vacancy-ordered double perovskite cesium hexabromoplatinate, neutral vacancy on the Br sublattice (V_Br), vs. pure elements, 36 atoms/cell by PBEsol → formation energy 1.52 eV
Ba2Li2CS (P-6m2, no. 187), neutral vacancy on the C sublattice (V_C), vs. pure elements, 24 atoms/cell by PET-OMat-S (machine-learned potential) → formation energy -0.96 eV
cubic perovskite ScRh3B, neutral Sc-on-Rh antisite defect (Sc_Rh), vs. pure elements, 40 atoms/cell by LDA (remark: doubtful: it includes the strain energy of another functional's geometry) → formation energy -0.17 eV
CsCl-type cesium hydride (Pm-3m, no. 221), neutral vacancy on the H sublattice (V_H), H-rich limit, 32-atom supercell by PET-OMat-S (machine-learned potential) → formation energy 0.73 eV